Calculated properties

compound, symmetry, system, method, remark, result
the reaction Ti(N(CH3)2)2Cl2* → Ti(N(CH3)2)2Cl* + Cl* on Si-terminated C54-TiSi2(111) precovered with 7.3 CH3 per nm², -, 1.36 nm² cell, rev-vdW-DF2, "the layer has a lower arrangement that the search missed; the surface itself rearranges; counts from the reactant's rearranged layer; the top may be too high, as its layer is in a higher form than the reactant's; may include a further rebuilding of the surface", Ti-Cl distance in the transition state (breaking bond) 3.49 Å; magnitude of the transition state's imaginary frequency (rigid slab) 28 cm-1; net Bader charge on the adsorbate in the transition state -0.19 e; zero-point correction to the forward barrier 0.01 eV
IrSi, Pnma, "interstitial I, another low site, I takes a site of Si and pushes that atom out, I next to 6 Ir and 2 Si, host Si displaced off the lattice sites, 0.12 Å from the nearest ideal Si site", RPBE on rescaled r2SCAN geometries, "not checked against measurements; the lowest interstitial has a host atom off its site, which may take a high barrier to reach; the small cell strains the interstitial, raising its energy", "relative energy (above r2SCAN's most stable site, which has I next to 6 Ir and 3 Si, host Si displaced off the lattice sites; without zero-point energy) 0.01 eV"
CH₂NH₂(ads) → CH₂NH(ads) + H(ads) on RuAl(110) with mixed Al/Ru termination, -, -, harmonic transition-state theory on r2SCAN+rVV10//rev-vdW-DF2, the same calculation in rev-vdW-DF2 missed its lab check on barriers; the slab's lower magnetic state isn't used, "log10 of the forward rate constant in s⁻¹ (200 °C) 4.9; log10 of the forward rate constant in s⁻¹ (300 °C) 6.5; log10 of the forward rate constant in s⁻¹ (400 °C) 7.5; log10 of the backward rate constant in s⁻¹ (300 °C, per site at unit coverages) -0.2"
PH3 adsorbed on bare Ru(10-10), -, "coverage 1.09 per nm², intact", r2SCAN+rVV10, "at best metastable, as a reacted form is lower in r2SCAN+rVV10", shortest bond from adsorbate P to surface Ru 2.27 Å; largest change in P-H bond length on adsorption -0.004 Å
Al vacancy close to the SiO₂/Al₀.₂₅Ga₀.₇₅N interface for the two polar orientations of Al₀.₂₅Ga₀.₇₅N, -, "3.9 Å into the Al0.25Ga0.75N from interface 2, the N face, (000-1), of Al0.25Ga0.75N against SiO2, at a site bonded to 4 N", r2SCAN, one site in one model; a broken-symmetry spin state; the same calculation in HSE06 missed its lab check, effective correlation energy U (charge 0) 1.13 eV
C on Ga's site near the interface of Si3N4 on the polar faces of GaN, -, "0.5 Å into the GaN from interface 1, the Ga face, (0001), of GaN against Si3N4", r2SCAN, one site in one model; one charge is only metastable; includes a wider rearrangement of the stack; the same calculation in HSE06 missed its lab check, transition level above valence band of GaN (-1/-2) 3.36 eV; transition level above valence band of GaN (-1/-3) 3.37 eV; transition level above valence band of GaN (-2/-3) 3.38 eV
"freestanding (001)-oriented ZrO₂ thin film 6 cation layers thick, cut from the ferroelectric orthorhombic Pca2_1 phase", -, "polar axis c, 1×2 cell, with 2 × (OH⁻ added on the positive face and H⁺ added on the negative face), doped with 1 Al for Zr and 1 F for O per 53 Å² cell, dopants in the outermost cation layer at the polarization's negative face", r2SCAN+rVV10, not checked against measurements, mean change on doping in the bond vectors of cation layer 1 (counted from the polarization's positive face) 0.00 Å; mean change on doping in the bond vectors of cation layer 2 (counted from the polarization's positive face) 0.01 Å; mean change on doping in the bond vectors of cation layer 3 (counted from the polarization's positive face) 0.02 Å; mean change on doping in the bond vectors of cation layer 4 (counted from the polarization's positive face) 0.05 Å; mean change on doping in the bond vectors of cation layer 5 (counted from the polarization's positive face) 0.16 Å; mean change on doping in the bond vectors of cation layer 6 (counted from the polarization's positive face) 0.37 Å
HfF₄(1̄11) slab, -, "reaction Hf* + 4 F* + Si(CH3)3(OCH3)(g) → Hf vacancy + HfF3(OCH3)(g) + SiF(CH3)3(g) at a top Hf atom (originally bonded to 6 F), 1.78 nm² cell", ωB97M-V//r2SCAN+rVV10, r2SCAN+rVV10 missed its lab check on which materials etch, overall reaction energy per atom removed 2.77 eV
"hydroxylated β-Ga2O3(010), with 5.8 terminal OH and 5.8 bridging OH per nm²", -, "reaction O-H* + Ta(NMe2)5 → O-Ta(NMe2)4* + HNMe2 (first ligand exchange), 1.37 nm² cell", HSE06-D3(BJ)//r2SCAN+rVV10, not checked against measurements, "adsorption energy before reaction (negative if bound) -1.10 eV; reaction energy (from the separated reactants to the separated products, at the best site found) -1.56 eV"
Ge(001)-(2×1):Cl, -, "neutral Al atom on Ge's site, 1.28 nm² cell", HSE06-D3(BJ)//r2SCAN+rVV10, r2SCAN+rVV10 missed its lab check, "segregation energy from the ninth atomic layer to the sixth atomic layer (negative if favourable) 0.00 eV; segregation energy from the ninth atomic layer to the top atomic layer, with that site's Cl gone to the gas as ½ Cl2 (negative if favourable) 1.60 eV"
amorphous In-Ga-Zn oxide (In:Ga:Zn = 1:3:6), -, "H atom (neighbours Ga at 1.74 Å (which has 3 O), Zn at 1.81 Å (3 O); nearest O at 2.72 and 2.82 Å) at an O vacancy holding one H (charge 0; as H on metal; the missing O was bonded to 2 Ga and 2 Zn; nearest metals Zn at 2.0 Å, Zn at 2.1 Å, Ga at 2.1 Å, Ga at 2.3 Å and Zn at 3.1 Å)", HSE06 on r2SCAN geometries, not checked against measurements; a learned potential made the glass; this form is never the stable one in HSE06, isotropic ¹H hyperfine coupling 47.2 MHz; principal ¹H hyperfine value (smallest in size) 42.3 MHz; principal ¹H hyperfine value (middle in size) 43.2 MHz; principal ¹H hyperfine value (largest in size) 56.1 MHz
Mg/Sn co-doped rocksalt GaN with 12.5% Mg and 12.5% Sn on the cation sites, -, "stress-free, one quasi-random Ga36Mg6Sn6N48 cell", r2SCAN+rVV10, -, volume per cation site 19.56 Å³
amorphous SiO₂ with 4.1 OH/nm², -, "reaction O-H* + O-AlBr2* → (O)2AlBr* + HBr (later ligand exchange; following O-H* + AlBr3 → O-AlBr2* + HBr; the grafted Al is bonded to one O and one OH of the surface), 1.45 nm² cell", ωB97M-V//r2SCAN+rVV10 with a CCSD(T) cluster correction, r2SCAN+rVV10 missed its lab check on barriers; one patch of a glass that a learned potential made; other bonds change too, "reverse barrier (from the adsorbed products) 0.28 eV; overall barrier (largest rise from any state to a later one, desorption included) 1.76 eV"
amorphous indium zinc oxide with an atomic In:Zn ratio of 2:1, -, "Zn atom (bonded to 3 O; to 4 O without the defect; 2.40 Å from the defect) at an O vacancy with one H 2.8 Å away (charge -1; as H on metal; the missing O was bonded to 3 In; the metals nearest to the vacant site are In at 1.4 Å, Zn at 2.0 Å, Zn at 2.4 Å, In at 2.5 Å and Zn at 3.2 Å)", r2SCAN, "such values missed their lab check; a learned potential made the glass; the structure isn't a minimum in HSE06; it may ionize in a larger cell; metals trap two of the electrons, and in HSE06 such forms are almost never as stable as charge +1", quadrupole coupling C_Q of ⁶⁷Zn 40.4 MHz; field-gradient asymmetry η 0.70
reaction Zr(MeCp)* + H* → Zr* + MeCpH* on Al-terminated D023-ZrAl3(110), -, MeCpH: 1-methylcyclopentadiene, r2SCAN+rVV10//rev-vdW-DF2, this method puts whole depositions too far uphill, reaction energy (each species adsorbed separately) 2.43 eV
clean InAs(110) slab, -, "band of the C-H stretch of CH3 bonded to N (the lower in wavenumber of 2 such; one mode per cell) at the reacting site after the step SiMe3(NMe2) → SiMe3* + NMe2*, 1.6 nm² cell", r2SCAN+rVV10, the product may have lower forms, harmonic wavenumber 2897 cm-1; anharmonic wavenumber (Morse estimate) 2765 cm-1; harmonic wavenumber with D in place of H 2087 cm-1
oxygen vacancy near the interface of silicon (001) with SiO₂, -, "3.1 Å into the amorphous SiO2 from interface 2, at a site bonded to 2 Si", r2SCAN, one site in one model; shallow levels aren't counted, stable charge across the gap of Si 0.00 e
clean Au(111) single-crystal surface, -, "ordered monolayer of the amine C10H6F17N (R-NH2 → RNH2*, R = 1H,1H,2H,2H-perfluorodecyl), 2.29 molecules per nm², 1 per cell", r2SCAN+rVV10 on rev-vdW-DF2 geometries, not checked against measurements; without the herringbone reconstruction, "reaction energy per molecule (from the uncoated surface and the gas, negative if favourable) -1.65 eV; work function of the uncoated surface 5.28 eV"
β-Si₃N₄(0001) surface with 6.0 F atoms and 6.0 NH groups per nm², -, "etch step (*N)SiF3 + HF(g) + H2O(g) → *NH + H2O(g) + SiF4(g) (HF breaking the last Si-N back bond, with H2O as the proton's relay; once the site has reacted with 2 HF), 1.50 nm² cell", HSE06-D3(BJ)//r2SCAN+rVV10 with a ωB97M-V cluster correction, r2SCAN+rVV10 missed its lab check on barriers, activation barrier (from the adsorbed state) 1.36 eV; transition-state energy (relative to the separated reactants) 0.42 eV; reverse barrier (from the adsorbed products) 1.91 eV
cleavage of the Si–N bond of the silicon nitride cluster model SiF₃-NHSiH₃ by HF in aqueous solution, -, "4 further explicit waters, etchant at 1 mol/L, associative path", r2SCAN-D4/SMD//B3LYP-D4, this method missed its lab check, "Gibbs energy of the reactant complex relative to the separated reactants (25 °C) 25.9 kJ/mol; Gibbs energy of the first transition state relative to the separated reactants (Si-F forms and H transfer, 25 °C) 25.0 kJ/mol; Gibbs energy of the first intermediate relative to the separated reactants (adduct, 25 °C) -12.8 kJ/mol; Gibbs energy of the second transition state relative to the separated reactants (H transfer, 25 °C) -11.8 kJ/mol; Gibbs energy of the second intermediate relative to the separated reactants (adduct, 25 °C) -21.9 kJ/mol; Gibbs energy of the third transition state relative to the separated reactants (Si-O forms, 25 °C) -8.6 kJ/mol"
Al-N bond breaking by H2O in the water-solvated AlF₂(H₂O)-NHAl(OH)₂(H₂O) cluster model of AlN, -, "3 further explicit waters, in pure water, hydrolysis", PBE0-D3(BJ)/SMD//B3LYP-D4, "this method missed its lab check; the change with temperature is unreliable; the metal has fewer neighbors than in many solids, so may react far more easily than its film; the metal may hold too few waters; ωB97M-V's barriers on metals are below measured ones; forms with a further bridge, which can be much lower, were left out", "log10 of the Eyring rate per bond in s⁻¹ (80 °C, in pure water) 5.6; log10 of the Eyring rate per bond in s⁻¹ (160 °C, in pure water) 5.7"
Al substituting for one N atom in the outermost layer of the TiN(100) surface, -, Al relaxes off the site, BEEF-vdW on rescaled rev-vdW-DF2 geometries, "the same calculation in rev-vdW-DF2 missed its lab check on pure metals; reference state: run without spin, though it may be magnetic", "segregation energy (from the like site 4.3 Å deep, negative if this site is favored) -4.98 eV"
GaP, -, "Ni-on-Ga substitution (Ni_Ga), in its lowest form at each charge", DD-r2SCAN, not checked against measurements, "lowest principal value of the elastic dipole (positive if it expands the crystal) (charge -1, Fermi level at the valence band top) -4.1 eV; middle principal value of the elastic dipole (positive if it expands the crystal) (charge -1, Fermi level at the valence band top) -4.1 eV; highest principal value of the elastic dipole (positive if it expands the crystal) (charge -1, Fermi level at the valence band top) 0.4 eV"
intermediate in the aqueous cleavage of the Si-O bond of Si(CH2NH2)(OH)2-OSiH3 (a cluster model of a low-k film or a silane's monolayer) by H3PO4, -, "3 further explicit waters, etchant at 1 mol/L, associative path; at this point: adduct", ωB97M-V/SMD//B3LYP-D4, -, Si-O Wiberg bond order (bond to the leaving group) 0.55; intrinsic atomic orbital charge on the central Si 1.78 e; intrinsic atomic orbital charge on the leaving O -1.04 e